Simulation summary

| formula | symmetry | functional | remark | result | observed |
|---|---|---|---|---|---|
| TeO3 | R-3c | r²SCAN+rVV10 | - | ρ 6.42 g/cc; energy relative to competing phases -74 meV atom⁻¹; cohesive energy (E_coh) 3.78 eV/atom | density 5.07 g/cm³ |
| film of CaF2(111) (Fm-3m) on TiS3(10-1) (P21/m) | - | r²SCAN+rVV10 with HSE06 band edges | - | E_v(CaF2) - E_v(TiS3) -4.46 eV; E_c(CaF2) - E_c(TiS3) 3.95 eV | - |
| MgO(100) (Fm-3m) with a TiSi2(111) (Fddd) overlayer | - | r²SCAN+rVV10 | - | shortest nearest-neighbor distance across the interface 1.81 Å; interface dipole potential step ΔV 1.59 eV | - |
| CuI(110) (F-43m) with a GaF3(10-14) (R-3c) overlayer | - | r²SCAN+rVV10 | - | ideal work of separation (W_sep) 0.389 J m-2; shortest nearest-neighbor distance across the interface 2.17 Å; interface dipole potential step ΔV 1.70 eV | - |
| W(110) coating on Ga2O3(100) (β-gallia structure) | - | r²SCAN+rVV10 | - | interface distance d_int 1.85 Å | - |
| Ge/ZnxMg1−xS (x = 0.25) interface, (110) orientation, at the in-plane lattice constant of GaAs | - | HSE06 + SOC | - | E_v(Ge) - E_v(Zn0.25Mg0.75S) 2.98 eV; calculated E_g(Ge) 0.711 eV; calculated E_g(Zn0.25Mg0.75S) 3.98 eV | - |
| Pmmn Cu3Al(100) on P42/mnm MgF2(100) | - | r²SCAN+rVV10 with HSE06 band edges | this method failed a lab check: a barrier's change between two metals on one substrate | Schottky barrier height for electrons 2.82 eV; Schottky barrier height for holes 6.81 eV | - |
| MgSiAs2(100) (I-42d) with an AlN(10-10) (P63mc) overlayer | - | r²SCAN+rVV10 | - | ideal work of separation (W_sep) 1.74 J m-2; shortest nearest-neighbor distance across the interface 1.81 Å; interface dipole potential step ΔV -0.381 eV | - |
| SrGeO3/PbSnxTi1−xO3 (x = 0.25) interface, (001) orientation, at the in-plane lattice constant of SrTiO3 | - | a dielectric-dependent hybrid + SOC | - | E_v(SrGeO3) - E_v(PbSn0.25Ti0.75O3) -0.934 eV; calculated E_g(SrGeO3) 2.21 eV; calculated E_g(PbSn0.25Ti0.75O3) 2.54 eV | - |
| C(111) (Fd-3m) with a Cu(111) (Fm-3m) overlayer | - | r²SCAN+rVV10 | - | shortest nearest-neighbor distance across the interface 2.03 Å | - |
| Fe(110) on Sr-ended SrHfO3(101) (orthorhombic perovskite structure) | - | r²SCAN+rVV10 with HSE06 band edges | - | Schottky barrier height for electrons 1.88 eV | - |
| TiAl(101) coating on Sr2TiO4(001) (K2NiF4 type) | - | r²SCAN+rVV10 | this method failed a lab check: a work of adhesion's change between two substrates | separation work 1.49 J m-2; work of adhesion (limited to the metal's work of cohesion) 1.49 J m-2; contact angle (CA) 106 ° | - |
| Fm-3m SrTe(100) on Fm-3m PbTe(100), fit 2 | - | r²SCAN+rVV10 with HSE06 band edges | - | E_v(SrTe) - E_v(PbTe) -0.156 eV; E_c(SrTe) - E_c(PbTe) 1.66 eV | - |
| AgYTe2(101) (P-421m) with a GaSb(111)A (F-43m) overlayer | - | r²SCAN+rVV10 | - | ideal work of separation (W_sep) 0.813 J m-2; shortest nearest-neighbor distance across the interface 2.61 Å; interface dipole potential step ΔV -0.332 eV | - |
| film of LiBr(110) (Fm-3m) on Ga2Se3(010) (Cc) | - | r²SCAN+rVV10 with HSE06 band edges | - | E_v(LiBr) - E_v(Ga2Se3) -1.51 eV; E_c(LiBr) - E_c(Ga2Se3) 2.57 eV | - |
| BAs(100) (F-43m) with a TiN(100) (Fm-3m) overlayer | - | r²SCAN+rVV10 | this method failed a lab check: work of separation | ideal work of separation (W_sep) 1.66 J m-2 | - |